DFT results

Compound; Symmetry; Case; Functional; Result
FeOCl-type ZrNI; -; electrons as charge carriers; r2SCAN + spin-orbit coupling; "Seebeck coefficient (1e+18 cm⁻³ doping, 300 K) -477 uV/K; Seebeck coefficient (1e+19 cm⁻³ doping, 300 K) -279 uV/K; Seebeck coefficient (1e+20 cm⁻³ doping, 300 K) -90 uV/K"
MgV₄O₁₀; P1̄; at T = 300 K; r2SCAN+U; "phonon thermal conductivity 9.0 W/m·K; κL (isotopically pure) 9.0 W/m·K; phonon thermal conductivity for a grain size of 100 nm 5.7 W/m·K; phonon thermal diffusivity Dph 3.7 mm²/s; CV 2.45 MJ/(m³ K); heat-capacity-weighted anharmonic linewidth (% of frequency) 1.8"